lead disulfide (space group I4/mcm, No. 140), +0.5% (100) biaxial strain; SevenNet-l3i5 (machine-learned potential); cell volume per atom 24 Å³ per atom
Al6AsP2Sb3 (space group Cm, No. 8), uniaxially strained by +1.6% along [001]; PET-OMAD-S (machine-learned potential); cell volume per atom 25 Å³ per atom
bcc Fe (space group Im-3m); GGA-PBE; bulk modulus B 193 GPa [measured: bulk modulus 167 GPa (α (bcc), 300 K)]
TiCoNiSi6 (space group P3m1, No. 156); LDA; density of electronic states g(E) within roughly 0.2 eV on either side of the Fermi level 0.269 states/eV per atom
Ge4SSe2Te (space group Pm, No. 6); MS2; theoretical lowest direct band-gap energy E_dir 0.840 eV
CuZnO2 (space group P21/m, No. 11); rVV10; cell volume per atom 12 Å³ per atom
CaBGeC (space group P4/nmm); MACE-MPA-0 (machine-learned potential); ΔHf 0.1 eV per atom
Cu2InAlO4 (space group C2/m, No. 12), uniaxially strained by +1.6% along [010]; LDA; cell volume per atom 12 Å³ per atom
LiBiGe2O6 (space group P4/mmm, No. 123); GGA-PBE (remark: doubtful); direction-averaged hole mass mh (harmonic mean) 1.421 m0
RhNi2Al3 (space group P-3m1, No. 164); LDA; cell volume per atom 12 Å³ per atom
KCuH2O2 (space group C2, No. 5); PBE+U+D3(BJ); effective mass of electrons 0.79 m0
Ge5As3 (space group Pm-3m, No. 221); r²SCAN (remark: doubtful: it includes the strain energy of another functional's geometry); ΔHf 0.2 eV per atom
MnPt2Al (space group Fm-3m, No. 225); GGA-PBEsol; theoretical energy band gap 0.0 eV
In4N3As (space group Amm2, No. 38); LDA; cell volume per atom 18 Å³ per atom
Ga4Te2SeS, 2D sheet, +1% uniaxial strain along the shortest lattice vector; GGA-PBEsol (remark: doubtful); electron affinity χ 4.1 eV
scandium orthoaluminate (space group C2/m, No. 12), +4.5% (001) biaxial strain, out-of-plane dimension fixed; GGA-PBEsol; theoretical lowest direct band-gap energy E_dir 4.011 eV
PtH4 (space group I41md), +2% biaxial strain in the (001) plane, other dimensions held; GGA-PBEsol; E_strained − E_unstrained 1.916 meV atom⁻¹; half-trace of the in-plane stress tensor (compression negative) 2.313 GPa
HfWO5 (space group C2, No. 5), +2.4% (100) biaxial strain; GGA-PBEsol (remark: doubtful); direction-averaged hole mass mh (harmonic mean) 3.013 m0
TiNbAlC (space group P-3m1, No. 164); GGA-PBEsol; cell volume per atom 14 Å³ per atom
Mg2InAl3O8 (space group R-3m, No. 166), -3% (10-10) biaxial strain; GGA-PBEsol; length of lattice vector c 14.40 Å; density 4.433 g cm⁻³; average nearest-neighbor distance 1.920 Å; minimum distance from O to its nearest neighbors 1.884 Å; first-shell O bond distance (max.) 2.112 Å; strain component in the direction normal to (10-10) 2.444 %
La2MnAlO6 (space group P4/mmm, No. 123); PET-OMat-S (machine-learned potential); polycrystalline shear modulus in the Voigt-Reuss-Hill approximation 82.29 GPa; Young's modulus E in the Hill approximation 211.4 GPa; C11 289.2 GPa; C12 111.8 GPa; C13 130.5 GPa; C33 181.3 GPa
B3P2As (space group I-4m2, No. 119); GGA-PBEsol; direction-averaged hole mass mh (harmonic mean) 0.260 m0
TiZrGe (space group Cmcm, No. 63), +2.4% (001) biaxial strain, out-of-plane dimension fixed; r2SCAN+SOC (remark: doubtful: it includes the strain energy of another functional's geometry); E_strained − E_unstrained 0.670 meV atom⁻¹
TaMoSe4, sheet, +2% uniaxial strain in its plane, at right angles to a shortest lattice vector; SCAN; density of electronic states g(E) within roughly 0.2 eV on either side of the Fermi level 0.486 states/eV per atom